InCaP in P3m1; BLYP+D3; volume per atom: 26.4 Å³ per atom
Ga4N3P in Cm; PET-MAD-S 1.6 (machine-learned potential); volume per atom: 13.4 Å³ per atom